## SrRuO3 (space group Imma), F substituting for O (5-fold site), 1 in 18
r2SCAN+D3(BJ)-ATM results
remark: doubtful: it includes the strain energy of another functional's geometry
substitution energy: -0.7 eV

## AlIn3P2Sb2 (space group Cm, no. 8)
mBJ results
hole mass (harmonic mean over directions): 0.169 m_e

## TaNbAl6 (010) surface (space group C2/m, no. 12), 5.7-Å-thick slab
PBEsol results
work function: 4.5 eV

## TaFeP (010) surface (space group Pnma, no. 62), 3.5-Å-thick slab
LDA results
remark: doubtful
density of states within about 0.2 eV of the Fermi level: 1.033 states/eV per atom

## Ge3Si (space group P3m1, no. 156), neutral antisite silicon on the germanium sublattice (Si_Ge) (next to 3 Ge and 1 Si), periodic cell with 36 atoms
PBE0 results
computed widest gap near the Fermi level: 1.207 eV
computed gap between filled and empty levels: 1.207 eV

## NiIr3 (space group Pm-3m)
PBE results
magnetic moment: 0.3 μB/atom

## Ge3C (11-20) surface (space group R3m, no. 160), 5.4-Å-thick slab
LDA results
density of states within about 0.2 eV of the Fermi level: 0.437 states/eV per atom

## NdMn6Si5Ge (space group P6mm, no. 183)
PBE results
spin polarisation near the Fermi level: 48.85 %
largest spin moment on one atom: 2.740 μB
energy of mixing from NdMn6Ge6 and NdMn6Si6 in the P6/mmm structure: -0.954 meV/atom